DFT results

Calculations on a 2D sheet of InGaS2 (-1% biaxial strain in its plane) with optB86b-vdW yield a computed lowest direct bandgap of 2.174 eV.

Calculations on Pt3In5Al (space group No. 156) (-1.5% uniaxial strain along [0001]) with GGA-PBEsol yield a N(E) within ~0.2 eV of EF of 0.385 states/eV per atom and a stress along the uniaxial loading direction (positive for tension) of -1.273 GPa.